Calculated properties

- CsTeSe3 in P2_1/c, monoclinic: phonons at Γ and the response to a field (r²SCAN+rVV10) zero-frequency dielectric constant ε(0) given to AMSET 16.1, effective polar phonon energy 14 meV
- CaCu2O4 in I41/a: phonons at Γ and the response to a field (r²SCAN+U) zero-frequency dielectric constant ε(0) given to AMSET 11.4, effective polar phonon energy 49 meV
- Bi(N3)3 in P-1, triclinic: phonons at Γ and the response to a field (r²SCAN) zero-frequency dielectric constant ε(0) given to AMSET 14.2, effective polar phonon energy 27 meV
- Bi2AsS2 in C2/m, monoclinic: phonons at Γ and the response to a field (r²SCAN+rVV10) zero-frequency dielectric constant ε(0) given to AMSET 41.3, effective polar phonon energy 22 meV
- ZrS2 in P-3m1: phonons at Γ and the response to a field (r²SCAN+rVV10) zero-frequency dielectric constant ε(0) given to AMSET 30.1, effective polar phonon energy 43 meV
- Na2PtC2 in P-3m1, trigonal: phonons at Γ and the response to a field (r²SCAN+rVV10) zero-frequency dielectric constant ε(0) given to AMSET 13.0, effective polar phonon energy 28 meV
- ordered In0.5Ga0.5As0.5P0.5 in R3m, rhombohedral, temperature: 600, bands: hse06, carriers: holes, doping: 19: phonons at Γ and the response to a field (r²SCAN+rVV10) zero-frequency dielectric constant ε(0) given to AMSET 14.0, effective polar phonon energy 36 meV
- ordered AgGa0.5Al0.5S2 in I-4, tetragonal: phonons at Γ and the response to a field (r²SCAN) zero-frequency dielectric constant ε(0) given to AMSET 8.3, effective polar phonon energy 39 meV